Simulation summary

Compound & Space group & Functional & Remark & Formation enthalpy [eV atom⁻¹] & lab value \\
\hline
CdZnAlIn$_3$O$_8$ & R3m & PBEsol & - & -1.7 & - \\
K$_2$Li$_4$BiSb & Pmm2 & PBEsol & - & -0.5 & - \\
cubic antiperovskite Li$_3$OI & - & r2SCAN & - & -1.7 & - \\
RbKSe & Pnma & r2SCAN & - & -1.3 & - \\
TaPdS$_2$ & P-6m2 & AM05 & - & -0.8 & - \\
CsRb$_3$TeHI & Imm2 & PET-MAD-S 1.6+D3(BJ) (machine-learned potential) & - & -1.1 & - \\
Na$_2$ZnSnSeTe$_3$ & Cm & MACE-MPA-0 (machine-learned potential) & - & -0.6 & - \\
TiV$_3$C$_2$P$_2$ & P3m1 & MACE-MPA-0 (machine-learned potential) & - & -0.8 & - \\
Rh$_2$Ga$_2$Sn & P-3m1 & HSE06 & - & -0.6 & - \\
In$_3$Al$_3$PSb$_5$ & P3m1 & WC & doubtful: it includes the strain energy of another functional's geometry & -0.1 & - \\
Cs$_3$F$_2$Br & P-3m1 & SevenNet-0+D3(BJ) (machine-learned potential) & - & -2.5 & - \\
Ca$_2$CoO$_3$ & Immm & HSE06 & - & -2.4 & - \\
HfNiC & P-62m & r2SCAN & - & -0.4 & - \\
InGaSb2 & P3m1 & LDA & - & -0.1 & - \\
CaTlInBr$_2$Cl$_2$ & Cm & LDA & doubtful: it includes the strain energy of another functional's geometry & -1.5 & - \\
Ag$_2$CdHfS$_2$Te$_2$ & Fmm2 & vdW-DF3-opt2 & - & -0.5 & - \\
Gd$_2$MnCo$_2$ & Immm & MACE-MPA-0 (machine-learned potential) & not the ground state & -0.1 & - \\
CuAg & P-6m2 & SevenNet-0 (machine-learned potential) & - & 0.1 & - \\
C2HgN2S2 & P21/c & MACE-MPA-0+D3(BJ) (machine-learned potential) & - & 0.2 & C2HgN2S2 (thiocyanate, C2/m): formation enthalpy = 48 kcal/mol (single crystal) \\
Al$_3$Ni$_2$ & Immm & r²SCAN+rVV10 & - & -0.3 & Al3Ni2 (P-3m1): formation enthalpy = -67.5 kcal/mol (298 K) \\
Y2InN & R-3m & AM05 & doubtful: it includes the strain energy of another functional's geometry & -1.1 & - \\
In3GaPAs3 & Amm2 & SOGGA11 & - & -0.2 & - \\
Sc$_4$S$_7$O & Cm & HSE06 & doubtful: it includes the strain energy of another functional's geometry & -1.8 & - \\
PdAg$_2$ & P-3m1 & revTPSS & doubtful: it includes the strain energy of another functional's geometry & 0.0 & - \\